Computed values

Co(0001) on MgTiO3(10−14) (ilmenite structure) by r²SCAN+rVV10 (remark: this method failed a lab check: a work of adhesion's change between two substrates) => work of separation (WoS) 1.20 J/m^2, work of adhesion (capped at twice the metal surface energy) 1.20 J/m^2, angle of contact 122 deg
CaGe2O5 (10-1) with a KAgO (211) overlayer by r²SCAN+rVV10 => work of interfacial separation 0.88 J/m^2, shortest film–substrate distance 1.72 Å, interfacial dipole energy -3.76 eV